Computed values

compound & space group & functional & mean atomic volume [Å³ per atom] \\
\hline
Li2MnGeO4 & Pmn21 & r2SCAN+U & 11.1 \\
La6Cu5GaAl18 & P4mm & r2SCAN & 19.8 \\
zirconium ruthenium fluoride ZrRuF8 & P4/mmm & r2SCAN+rVV10 & 12.3 \\
Li6Mn2ON2S & P4bm & r2SCAN & 11.0 \\